Calculated properties

Calculations on WMo (R-3m, no. 166) with WC yield an average DOS within approximately ±0.2 eV of the Fermi level of 0.765 states/eV per atom and an average band velocity magnitude at E_F of 6.800 10⁵ m/s.
Calculations on Zr6VTe2 (P-62m, no. 189) with RPBE yield an average DOS within approximately ±0.2 eV of the Fermi level of 0.947 states/eV per atom.
With GGA-PBEsol, we obtain for Fe2CoNi (Fm-3m, no. 225) (P = 6 GPa) an average DOS within approximately ±0.2 eV of the Fermi level of 1.415 states/eV per atom, a degree of spin polarisation around E_F of -79.99 % and a largest single-site spin moment (m_max) of 2.683 Bohr magnetons.
With GGA-PBE, we obtain for Na (sodium) (Im-3m, no. 229) an average DOS within approximately ±0.2 eV of the Fermi level of 0.464 states/eV per atom, an average band velocity magnitude at E_F of 10.64 10⁵ m/s, a VRH shear modulus G of 2.69 GPa, a VRH-averaged elastic modulus E of 7.23 GPa, a C11 of 8.50 GPa and a C12 of 7.14 GPa. Measurements on it find a shear modulus of 2.52 GPa (bcc), a Young's modulus of 6.8 GPa (bcc), a C11 of 7.32 GPa (single crystal, 298 K) and a C12 of 6.22 GPa (cubic, single crystal, 299 K).
With GGA-PBE, we obtain for L12 FeNi3 an average DOS within approximately ±0.2 eV of the Fermi level of 0.766 states/eV per atom, an average band velocity magnitude at E_F of 3.164 10⁵ m/s, a degree of spin polarisation around E_F of -60.85 % and a largest single-site spin moment (m_max) of 2.900 Bohr magnetons. In experiments on it, the ordered moment is 3 μB (for Fe, ordered alloy, approximate value, neutron scattering).
Calculations on Mn6ZnSnC2 (P4/mmm, no. 123) with WC yield an average DOS within approximately ±0.2 eV of the Fermi level of 0.773 states/eV per atom, a degree of spin polarisation around E_F of -38.41 % and a largest single-site spin moment (m_max) of 1.599 Bohr magnetons.
Calculations on NiAs-type PtSn (P63/mmc) (-1% uniaxial strain along [1-100]) with GGA-PBEsol yield an average DOS within approximately ±0.2 eV of the Fermi level of 0.365 states/eV per atom, an average band velocity magnitude at E_F of 9.651 10⁵ m/s, an E(ε) − E(0) of 0.415 meV per atom and a uniaxial normal stress (compression negative) of -0.725 GPa.
With rev-vdW-DF2, we obtain for SnSi2C3 (P3m1, no. 156) an average DOS within approximately ±0.2 eV of the Fermi level of 0.294 states/eV per atom.